Simulation summary

4H-SiC in P63mc, Mg on Si's site next to vanadium (V, which isn't a vacancy) on Si's site, 4H polytype, charge -2, C1 symmetry, atom: the defect's Mg, with 4 C as neighbours by r2SCAN → highest single-atom vibrational wavenumber with all other atoms frozen 408 cm⁻¹, ν̃_E (intermediate-stiffness axis, all other atoms fixed) 394 cm⁻¹, Einstein wavenumber along the softest principal axis (all other atoms fixed) 383 cm⁻¹